Simulation summary

- gaseous MoCp(CO)2(NO), name: dicarbonyl(cyclopentadienyl)(nitrosyl)molybdenum: ωB97X-D3(BJ) cyclopentadienyl–molybdenum–nitrogen angle 131 °